Relaxed structures from a DFT study of MeOH adsorbed on hydroxylated α-Al2O3(1-102), with 4.1 terminal OH and 4.1 bridging OH per nm²

They can include metastable forms and reference structures, such as a clean host or a free molecule. Learned potentials proposed many of the starting structures, and made any amorphous part.

A slab (Al60CH24O101), relaxed in r2SCAN+rVV10 with the first 65 atoms held:
186
Lattice="10.7983 0 0 0.6738 11.2722 0 0 0 30" pbc="T T F"
H 9.309 0.597 5
H 5.128 2.852 5.002
H 0.938 5.106 5
H 7.551 7.364 5.001
H 3.372 9.616 5.002
O 9.184 0.006 5.743
O 5 2.26 5.744
O 0.815 4.515 5.743
O 7.428 6.771 5.744
O 3.245 9.024 5.744
H 6.199 1.309 6.363
H 2.016 3.564 6.362
H 8.631 5.818 6.363
H 4.444 8.073 6.362
H 11.059 10.328 6.363
O 6.59 0.655 7.027
O 2.405 2.909 7.026
O 9.019 5.164 7.027
O 4.834 7.418 7.027
O 0.65 9.673 7.026
O 1.938 0.255 7.116
O 8.552 2.51 7.116
O 4.368 4.764 7.116
O 10.981 7.018 7.116
O 6.796 9.273 7.116
Al 8.48 0.653 7.254
Al 4.296 2.907 7.255
Al 10.91 5.162 7.255
Al 6.725 7.416 7.255
Al 2.541 9.671 7.255
Al 1.013 1.689 7.575
Al 7.627 3.944 7.575
Al 3.443 6.198 7.575
Al 10.056 8.452 7.575
Al 5.872 10.707 7.576
O 10.252 0.896 8.113
O 4.387 1.123 8.067
O 6.068 3.151 8.114
O 0.202 3.378 8.067
O 1.883 5.405 8.114
O 6.816 5.633 8.067
O 8.497 7.659 8.114
O 2.631 7.887 8.067
O 4.312 9.914 8.114
O 9.245 10.141 8.067
Al 2.867 0.288 8.807
Al 9.481 2.543 8.807
Al 5.297 4.797 8.807
Al 1.112 7.052 8.807
Al 7.726 9.306 8.807
Al 6.195 1.466 8.877
Al 2.01 3.721 8.877
Al 8.624 5.976 8.878
Al 4.439 8.23 8.877
Al 11.053 10.484 8.877
O 7.992 1.322 9.22
O 1.819 1.793 9.235
O 3.807 3.576 9.22
O 8.433 4.047 9.235
O 10.421 5.831 9.22
O 4.249 6.301 9.235
O 6.236 8.085 9.22
O 10.862 8.556 9.235
O 2.051 10.34 9.22
O 6.678 10.811 9.236
O 10.095 2.151 10.537
O 5.911 4.409 10.535
O 1.726 6.665 10.537
O 8.339 8.92 10.54
O 4.158 11.172 10.537
O 5.493 1.72 10.558
O 1.307 3.976 10.556
O 7.921 6.233 10.558
O 3.738 8.486 10.557
O 10.35 10.737 10.559
Al 8.586 0.921 10.901
Al 1.105 2.057 10.93
Al 4.404 3.179 10.899
Al 7.719 4.314 10.929
Al 11.014 5.433 10.9
Al 3.535 6.572 10.928
Al 6.837 7.695 10.905
Al 10.143 8.825 10.93
Al 2.648 9.942 10.9
Al 5.968 11.075 10.933
O 7.099 0.092 11.637
O 1.233 0.346 11.612
O 2.913 2.349 11.63
O 7.844 2.6 11.609
O 9.525 4.601 11.626
O 3.66 4.859 11.607
O 5.343 6.861 11.63
O 10.272 7.112 11.608
O 1.157 9.114 11.634
O 6.093 9.368 11.621
Al 3.045 0.637 12.308
Al 6.352 1.77 12.342
Al 9.65 2.889 12.306
Al 2.168 4.028 12.333
Al 5.469 5.149 12.304
Al 8.78 6.284 12.338
Al 1.281 7.4 12.306
Al 4.606 8.533 12.345
Al 7.895 9.657 12.341
Al 11.215 10.786 12.345
O 4.852 0.536 12.709
O 9.451 0.971 12.684
O 0.66 2.796 12.702
O 5.263 3.23 12.678
O 7.274 5.049 12.698
O 1.079 5.483 12.679
O 3.091 7.307 12.703
O 7.697 7.742 12.69
O 9.708 9.562 12.715
O 3.513 9.991 12.68
O 2.323 0.905 14
O 6.952 1.382 14.021
O 8.932 3.153 13.998
O 2.76 3.634 14.018
O 4.748 5.413 13.996
O 9.378 5.872 14.012
O 0.56 7.663 13.996
O 5.199 8.145 14.03
O 1.019 10.408 14.032
O 7.216 9.915 14.053
Al 5.487 0.125 14.443
Al 8.738 1.217 14.357
Al 1.279 2.411 14.428
Al 4.556 3.492 14.351
Al 7.886 4.666 14.428
Al 0.37 5.739 14.355
Al 3.703 6.913 14.429
Al 7.015 8.024 14.388
Al 10.282 9.149 14.448
Al 2.822 10.245 14.353
O 4.679 1.816 15.111
O 0.508 4.058 15.124
O 7.113 6.308 15.117
O 2.932 8.563 15.122
O 10.558 1.581 15.178
O 6.365 3.831 15.169
O 2.181 6.082 15.169
O 8.797 8.303 15.194
O 4.609 10.589 15.172
O 9.561 10.831 15.158
Al 3.138 1.012 15.649
Al 9.747 3.268 15.639
Al 1.372 7.763 15.65
Al 5.558 5.521 15.653
Al 8.022 10.026 15.873
Al 11.345 11.042 15.911
Al 6.429 2.053 15.962
Al 2.276 4.302 15.979
Al 8.877 6.549 15.997
Al 4.7 8.798 15.969
O 6.339 0.217 16.114
O 2.203 2.44 16.126
O 8.818 4.687 16.116
O 4.619 6.942 16.122
O 11.255 9.194 16.104
O 8.337 2.057 16.211
O 4.163 4.301 16.206
O 10.773 6.548 16.213
O 6.57 8.781 16.235
O 2.417 11.068 16.228
H 8.681 1.43 16.884
H 4.552 3.647 16.868
H 0.357 5.899 16.878
H 6.922 8.104 16.886
H 2.812 10.395 16.87
O 9.974 0.272 17.531
O 5.761 2.698 17.499
O 1.584 4.941 17.499
O 8.13 7.066 17.538
O 4.008 9.441 17.5
O 8.712 9.935 17.616
H 9.558 10.492 17.724
H 7.926 6.341 18.132
H 10.588 0.442 18.247
H 5.584 2.067 18.198
H 3.822 8.798 18.187
H 1.499 4.359 18.254
H 6.858 10.225 18.476
C 7.883 10.017 18.782
H 7.933 9.066 19.31
H 8.242 10.826 19.42
